Calculated properties

Formula; Symmetry; Case; Method; Remark; Result; observed
BaTa2O6; P63/mcm; -; r2SCANh; -; "computed smallest direct band-gap energy Eg,dir 5.84 eV; density ρ 7.05 g/cm3; formation energy with respect to competing phases 14 meV/atom"; "BaTa2O6 (hexagonal, P6/mmm): density 7.65 g/cm³ (experimental density); BaTa2O6 (tetragonal, P4/mbm): band gap 3.8 eV"
InNi4Ho(100) surface; F-43m, cubic; -; DFT-r2SCAN; on (100), with the saddle 0.30 eV below the gas; r2SCAN activation energy for NH3 dissociation from the gas phase 0.00 eV; -
Ni2PtAl3; P-3m1; -; DFT-r2SCAN; -; bulk modulus 185 GPa; -
GaCo3Ta3SiAs(301) surface; C2221, orthorhombic; no spin; DFT-r2SCAN; -; electron work function 4.30 eV; -
Mo2Nb2O11; C2/m, monoclinic; -; r2SCAN+rVV10; -; "density ρ 4.70 g/cm3; formation energy with respect to competing phases 32 meV/atom; cohesive energy of the solid 6.24 eV/atom"; -
B9C2N9; Cm; -; DFT-r2SCAN; -; "density ρ 2.21 g/cm3; formation energy with respect to competing phases 36 meV/atom; cohesive energy of the solid 6.91 eV/atom"; -
Zr3Si2; P63mc; no spin; DFT-r2SCAN; -; E_f -0.86 eV/atom; Zr3Si2 (tetragonal, P4/mbm): formation enthalpy -92 kcal/mol
Ba2PbTiO6; Fm-3m; (211) surface; r2SCAN+rVV10; -; surface formation energy 1.17 J m⁻²; -
beta-NaFeO2-type magnesium silicon nitride; -; neutral N monovacancy; DFT-r2SCAN; -; net magnetic moment of the vacancy supercell relative to the pristine supercell 1 μ_B; -
Ir8Ta; I4/mmm, tetragonal; -; DFT-r2SCAN; -; magnetic moment per atom 0.00 μ_B/atom; -
melanothallite (Cu2OCl2); -; neutral Cu monovacancy, Cu-rich; DFT-r2SCAN; -; formation energy 2.52 eV; -
CdLa2As4; Cm, monoclinic; -; DFT-r2SCAN; -; "density ρ 6.38 g/cm3; cohesive energy of the solid 3.99 eV/atom; electronic density of states at the Fermi level N(EF) 0.108 per eV per atom"; -
Ag7GeS6; P213; -; DFT-r2SCAN; -; computed band gap 0.00 eV; -
V5B6(116) surface; I41/amd, tetragonal; -; DFT-r2SCAN; -; electron work function 4.65 eV; -
Sc3La2O7; C2/m, monoclinic; -; DFT-r2SCAN; -; E_f -3.67 eV/atom; -
KSbO3 (potassium metaantimonate); R-3, rhombohedral; -; PBE0; -; computed band gap 5.44 eV; -
BaB2C5; C2; -; r2SCAN+rVV10; -; magnetic moment per atom 0.00 μ_B/atom; -
Sr2NF (strontium nitride fluoride); R-3m, rhombohedral; -; DFT-r2SCAN; -; "elastic shear modulus 38 GPa; Young's modulus of elasticity 94 GPa"; -
MgP2O6 (magnesium metaphosphate); C2/c, monoclinic; no spin; DFT-r2SCAN; -; "density ρ 2.98 g/cm3; cohesive energy of the solid 5.43 eV/atom"; MgP2O6 (amorphous): density 2.43 g/cm³ (melt-quenched glass)
TlNb3O8; C2/m; -; r2SCAN+rVV10; -; bulk modulus 75 GPa; -
Be8CaN6; P-6, hexagonal; -; r2SCANh; -; E_f -1.11 eV/atom; -
Sn4HfMg3I18; C2, monoclinic; In atom occupying a Sn lattice site; the study of a defect (r2SCAN+rVV10, against HSE06's band edges); -; dopant defect formation energy with EF at the centre of the gap 0.39 eV; -
Cd2FeRuP4O14; P-1, triclinic; -; r2SCAN+D4; -; computed smallest direct band-gap energy Eg,dir 0.52 eV; -
Nd11Ni4In9; Cmmm; (110) surface; DFT-r2SCAN; on (110), next to In and Nd; "r²SCAN barrier height ΔE‡ for dissociating adsorbed N2 2.00 eV; transition-state (TS) energy for N2 splitting at the r2SCAN level -1.070 eV; r2SCAN dissociative adsorption energy of N2 (adjacent fragments) -4.17 eV"; -
YSb5O14; P21, monoclinic; -; DFT-r2SCAN; -; computed band gap 1.64 eV; -
Al16CuPd6Sc6; Fm-3m, cubic; -; DFT-r2SCAN; -; bulk modulus 120 GPa; -
Sn5Se4; P21/c, monoclinic; -; DFT-HSE06; -; computed smallest direct band-gap energy Eg,dir 0.76 eV; -
AlNiLiBr6; P312, trigonal; -; DFT-r2SCAN; -; V/N 24.6 Å³ per atom; -
TlCu18In8Ga9O36; P-3m1; -; r2SCANh; -; "computed E_gap with SO coupling 1.46 eV; density ρ 6.54 g/cm3; formation energy with respect to competing phases 77 meV/atom"; -
SiO2 (silica); I4/m, tetragonal; -; DFT-r2SCAN; -; "density ρ 1.71 g/cm3; formation energy with respect to competing phases 21 meV/atom; cohesive energy of the solid 6.45 eV/atom"; "SiO2 (hexagonal quartz-like): density 2.65 g/cm³; SiO2 (α-quartz, P3121): cohesive energy 6.3861 eV per atom (0 K)"
Sr5Ge2; C2/c; (100) surface; DFT-r2SCAN; -; electron work function 2.58 eV; -
Al4CO4 (aluminum tetraoxycarbide); P21, monoclinic; -; r2SCANh; -; computed band gap 3.62 eV; -